{"formula": "orthorhombic InHg2KSe4", "sg": "I222", "case": "under +4.5% shear between [100] and [010]", "xc": "PBEsol", "static dielectric constant": 11.0}